Task: estimate the r²SCAN ΔSCF on r²SCAN+rVV10 geometries result for a surface N atom (bonded to 3 Ga, and to B of the adsorbate; level with the adsorbate-free surface's top heavy atom) beside reacted BCl3 (split into BCl2 (on N) and Cl (on Ga)) on bare GaN(10-10) (coverage 1.01 per nm²) (remark: its lab check passed, but had no case like this; other products may be lower).
Answer: core-level N 1s binding energy (from the vacuum level of the adsorbate-free surface, calibrated to one measured line) 402.97 eV, core-level N 1s binding-energy shift (relative to the substrate's own line) 1.18 eV, initial-state part of the N 1s shift (relative to the substrate's own line) 0.65 eV and final-state (screening) part of the N 1s shift (relative to the substrate's own line) 0.53 eV

Q: What does transition-state theory on rev-vdW-DF2//r²SCAN+rVV10 give for the reaction SiMe3(NMe2) → SiMe3* + NMe2* (SiMe3(NMe2) = (dimethylamino)trimethylsilane) on Co native oxide surface model: wurtzite CoO(0001), 5.7 OH/nm², all bridging (supercell area 1.40 nm², p_gas = 10 Pa) (remark: this method missed its lab check on sticking probabilities; a higher saddle may lie on the way; no saddle was found; the product can fall back, so it assumes a further step that takes 1 s; this method nearly closes the oxide's gap; with estimated vibrations)?
A: The log10 of the net rate per site in s⁻¹, ignoring competing reactions (150 °C) is -3.8, the log10 of the net rate per site in s⁻¹, ignoring competing reactions (250 °C) is -5.8, the log10 of the net rate per site in s⁻¹, ignoring competing reactions (350 °C) is -7.2 and the log10 of the net rate per site in s⁻¹, ignoring competing reactions (450 °C) is -8.1.

Task: estimate the PBE0-D3(BJ)//ωB97X-D3(BJ) result for gaseous AlMe2(acac) (name: (acetylacetonato)dimethylaluminium) (remark: not checked against measurements).
Answer: vertical ionization energy 8.30 eV, adiabatic ionization energy 7.87 eV, vertical electron affinity 0.33 eV, adiabatic electron affinity 0.73 eV and anion vertical detachment energy 1.04 eV

Q: What does transition-state theory on optB88-vdW//r²SCAN+rVV10 give for the reaction Ta(NMe2)5 → Ta(NMe2)4* + NMe2* (Ta(NMe2)5 = pentakis(dimethylamido)tantalum) at a full inhibitor layer of acetylacetone (enol) (bound by Hacac → C5H7O2* + ½ H2; 2.7 per nm²) on bare W(110) (1.48 nm² cell, gas at 10 Pa) (remark: not checked against measurements; from a constrained structure, not a true saddle; the final products' energy is unknown; with estimated vibrations)?
A: The log10 of the net rate per site in s⁻¹, ignoring competing reactions (150 °C) is -56.1, the log10 of the net rate per site in s⁻¹, ignoring competing reactions (250 °C) is -46.6 and the log10 of the net rate per site in s⁻¹, ignoring competing reactions (350 °C) is -40.1.

Q: What does PBEsol give for diffusion of ruthenium-site silicon via ruthenium vacancies in hexagonal close-packed ruthenium (path: the lowest for long-range travel) (remark: a rival form or path lies close; this method missed its lab check)?
A: The migration volume (positive if pressure raises the barrier) is 1.9 Å³, the slope of the migration barrier with tensile biaxial strain in the (001) plane is -85 meV/%, the slope of the migration barrier with tensile strain under uniaxial stress along [100] (minimum over orientations) is -75 meV/% and the slope of the migration barrier with tensile strain under uniaxial stress along [100] (maximum over orientations) is 56 meV/%.

Q: What does LAK on r²SCAN geometries give for an O atom (bonded to 4 Zn at 1.97 to 2.03 Å) in amorphous In-Ga-Zn oxide (In:Ga:Zn = 1:1:2) (defect-free, quenched sample 3) (remark: such values missed their lab check; a learned potential made the glass; the sign means little, as η is near 1)?
A: The quadrupole coupling C_Q of ¹⁷O is 2.27 MHz.

Task: estimate the ωB97M-V/SMD//B3LYP-D4 result for the aqueous oxidation of the Ge-H bond of Ge(GeH3)2(SiH3)-H (a cluster model of SiGe) by HO2⁻ (3 further explicit waters, etchant at 1 mol/L, one-step oxidation) (remark: this method missed its lab check; B3LYP-D4 and ωB97M-V disagree, so the saddle may be misplaced; probably too high, as this functional overestimates saddles with a long O-O bond; ωB97M-V's barriers for Ge and SiGe are far above those from measured etch rates).
Answer: gas-phase electronic part of the Gibbs energy barrier at 25 °C 43.4 kJ/mol, continuum solvation part of the Gibbs energy barrier at 25 °C 39.6 kJ/mol, zero-point part of the Gibbs energy barrier at 25 °C -5.3 kJ/mol, thermal enthalpy part of the Gibbs energy barrier at 25 °C 3.8 kJ/mol and entropic (-TΔS) part of the Gibbs energy barrier at 25 °C 44.7 kJ/mol

Task: estimate the r²SCAN-D4/SMD//B3LYP-D4 result for the formation of NH3 and HfCl(OH)3 from HCl and Hf(OH)3(NH2) in aqueous solution (1 molar in pure water, molecules treated as undissociated, explicit solvent omitted) (remark: checked against only a few measurements).
Answer: Gibbs energy of reaction at 25 °C -119.3 kJ/mol

Q: What does PBE0-D3(BJ)//ωB97X-D3(BJ) give for the gas-phase ion-pair formation e⁻ + HfCl4(py) → HfCl3(py)⁺ + Cl⁻ + e⁻ (py: pyridine) (remark: not checked against measurements)?
A: The thermochemical threshold energy at 0 K is 6.76 eV.

Q: What does r²SCAN+rVV10//rev-vdW-DF2 give for the reaction Pt(acac)2(g) + 2 SiH3Cl(g) → PtSi(s) + 2 CH3C(O)CHCCH2(g) + SiCl2(g) + 2 H2(g) + 2 H2O(g) (acac: acetylacetonate) (remark: this method missed its lab check, putting depositions too far uphill)?
A: The electronic reaction energy is 2.60 eV, the reaction free energy with each gas at 1 bar (200 °C) is -0.72 eV, the reaction free energy with each gas at 1 bar (300 °C) is -1.37 eV and the reaction free energy with each gas at 1 bar (400 °C) is -2.01 eV.

Q: What does r²SCAN-D4//ωB97X-D3(BJ) give for the TiF3 + CH3F abstraction channel of the gas-phase TiF4 + CH3 reaction (remark: the same calculation in ωB97M-V missed its lab check on transition metals' reaction enthalpies)?
A: The reaction enthalpy at 298 K is 135.5 kJ/mol.

Task: estimate the ωB97X-D3(BJ) result for the product complex of the gas-phase abstraction Ni(tmeda)Cl2 + H → Ni(tmeda)Cl + HCl (doublet; tmeda: tetramethylethylenediamine).
Answer: Ni-Cl distance (bond that the reaction breaks) 3.43 Å, Ni-Cl Mayer bond order (bond that the reaction breaks) 0.03, H-Cl distance (bond that the reaction forms) 1.32 Å and H-Cl Mayer bond order (bond that the reaction forms) 0.86

Task: estimate the rev-vdW-DF2//r²SCAN+rVV10 result for AlCl3 adsorbate on Si–H-functionalized α-cristobalite SiO2(101) (Si–H: 4.9 nm⁻²) (molecularly adsorbed at 0.61 per nm²) (remark: not checked against measurements).
Answer: adsorption energy (against half a free Al2Cl6 molecule) -0.19 eV

Task: estimate the HSE06 result for interstitial H near the interface of Al2O3 on As-terminated In0.5Ga0.5As(001) (5.0 Å into the amorphous Al2O3 from interface 1, the upper As-terminated (001) face of In0.5Ga0.5As against Al2O3, bonded to 1 O at charge +1, bonded to 2 Al at charge -1) (remark: one site in one model; its depth differs with its charge).
Answer: net spin moment (charge state -1) 0.00 μB, length of the H atom's shortest bond, to Al (charge state -1) 1.663 Å and intrinsic atomic orbital (IAO) charge of the H atom (charge state -1) -0.27 e

Task: estimate the ωB97M-V/SMD//B3LYP-D4 result for the aqueous cleavage of the As-O bond of As(OH)2-OAs(OH)2 (a cluster model of the native oxide of a III-V compound of As) by OH⁻ (3 further explicit waters, etchant at 1 mol/L, associative path) (remark: this method missed its lab check).
Answer: Gibbs energy barrier at 25 °C (largest rise from the reactants or any minimum reached first) 52.7 kJ/mol, log10 of the Eyring rate per bond in s⁻¹ (25 °C, 1 mol/L of etchant) 3.6 and log10 of the second-order Eyring rate constant per bond in L mol⁻¹ s⁻¹ (25 °C, dilute limit) 5.1

Task: estimate the scalar-relativistic Hartree-Fock result for the palladium–tungsten neutral-atom pair in isolation (head-on impact, CM-frame energies, lowest electronic state obtained) (remark: not checked against measurements).
Answer: distance of closest approach (at 300 eV) 0.955 Å, distance of closest approach (at 1000 eV) 0.726 Å and distance of closest approach (at 3000 eV) 0.534 Å